First-principles data

compound  space group  case  method  result
downeyite (selenious anhydride)  -  -  hybrid DFT (HSE06)  calculated least direct gap 5.34 eV
Be2Si2As3P  C2  temperature: 300, mass of: P, mass: 74.9  Boltzmann equation in the hybrid HSE06, with P's mass set to 74.9  share of the lattice thermal conductivity that is tunnelling between modes at 300 K by the Boltzmann equation in HSE06, with one element's mass changed 0.11 %; share of the heat-carrying phonons' scattering that is by four-phonon collisions at 300 K by the Boltzmann equation in HSE06, with one element's mass changed 15.0 %; free path beyond which half of the heat is carried at 300 K by the Boltzmann equation in HSE06, with one element's mass changed 406.3 nm; lattice thermal conductivity along a at 300 K by the Boltzmann equation in HSE06, with one element's mass changed 152.31 W/(m K); lattice thermal conductivity along b at 300 K by the Boltzmann equation in HSE06, with one element's mass changed 137.82 W/(m K); lattice thermal conductivity along c at 300 K by the Boltzmann equation in HSE06, with one element's mass changed 138.62 W/(m K)
BaTi2O5 (BT2)  Cmcm  (001) surface plane  DFT (r2SCAN)  surface energy 0.75 J/m²
chalcopyrite CdSiAs2  I-42d  -  DFT (r2SCAN)  lattice thermal conductivity along a at 300 K by the Boltzmann equation in r2SCAN 7.89 W/(m K); lattice thermal conductivity along b at 300 K by the Boltzmann equation in r2SCAN 7.89 W/(m K); lattice thermal conductivity along c at 300 K by the Boltzmann equation in r2SCAN 7.04 W/(m K); free path beyond which half of the heat is carried at 300 K by the Boltzmann equation in r2SCAN 234.3 nm; mean lattice thermal conductivity with one isotope of each element at 300 K by the Boltzmann equation in r2SCAN 7.71 W/(m K); share of the heat-carrying phonons' scattering that is by four-phonon collisions at 300 K by the Boltzmann equation in r2SCAN 14.5 %
neodymium gadolinium aluminum oxide Nd3GdAl4O12  Pm  (121) surface plane  DFT (r2SCAN)  surface energy 1.61 J/m²
CsNdHgTe3  Cmcm  (130) surface  r²SCAN+rVV10  surface energy 0.35 J/m²
ZrPdSb  Pnma  -  r²SCAN, with independent particles  film's extinction coefficient k at 248 nm 2.00; film's refractive index n at 248 nm 2.17
scheelite-type AgTcO4  I41/a  -  hybrid DFT (HSE06)  calculated least direct gap 2.92 eV
lanthanum nickel nitride La2NiN  Cmcm  (111) surface plane, non-spin-polarized  DFT (r2SCAN)  surface energy 0.74 J/m²
lanthanum palladium arsenide La2PdAs2  P6_3/mmc  -  DFT (r2SCAN)  density 6.98 g/cm³; energy above competing phases 1 meV/atom; cohesive energy 5.11 eV/atom; states at Fermi level 0.12 per eV per atom
magnesium gallium aluminum telluride MgGaAlTe4  I-4  -  DFT (r2SCAN)  volume 32.8 Å³ per atom
beta-UNiO4  -  -  r²SCAN+U  shear modulus 63 GPa; Young's modulus 161 GPa